monoclinic hafnium oxide, $\mathrm{Zr_{Hf}}$–$\mathrm{Sr_{Hf}}$, charge -1, spin 1/2, about C1 symmetry, nucleus: Hf with 7 O at 2.04 to 2.21 Å, 3.09 Å from the atom with the most spin
functional: DD-PBE0 on HSE06 geometries
net unpaired spin inside the atomic Voronoi polyhedron: -0.004 electrons